When Al2B4N3As3 (Amm2) (lattice parameters set to Ga2B4N3As3 values) is calculated with rVV10 (remark: doubtful), the average electron effective mass is 0.45 m_0.